InP, vacancy–selenium defect pair (V$_{\mathrm{In}}$–Se$_{\mathrm{P}}$) by HSE06 (remark: Se_P–v_In(+1) can rearrange into a lower defect; Se_P–v_In can rearrange into a lower defect) => (+/0) CTL above the VBM 0.12 eV, (+/0) CTL below the CBM 1.23 eV
BiAgSCl$_{2}$ (Cmcm, no. 63), bismuth-site nickel (Ni$_{\mathrm{Bi}}$) by r2SCAN with HSE06 band edges => (0/-) CTL above the VBM 0.26 eV, (0/-) CTL below the CBM 1.70 eV, (-/2-) CTL above the VBM 1.32 eV, (-/2-) CTL below the CBM 0.64 eV
WSrON$_{2}$ (P1, no. 1), hydrogen interstitial (H$_{\mathrm{i}}$) by HSE06 => (+/0) CTL above the VBM 1.41 eV, (+/0) CTL below the CBM 0.00 eV
4H-SiC (P6$_{3}$mc, no. 186), silicon-site vanadium adjacent to a silicon-on-carbon antisite defect by r²SCAN => (3+/2+) CTL above the VBM -0.12 eV, (2+/+) CTL above the VBM -0.05 eV, (+/0) CTL above the VBM 1.19 eV, (0/-) CTL above the VBM 1.92 eV